Crystal; Space group; Case; Functional; Remark; Effective activation energy for diffusion in the basal plane via the Nb antisite-vacancy pair at 300 °C (formation + migration) [eV]
NbAl3; I4/mmm; D0_22 structure, 0.2 at.% excess Al; r2SCAN + dilute-defect thermodynamics; "this method missed its lab check on diffusion in compounds; uses lower magnetic states in which it wasn't relaxed"; 8.15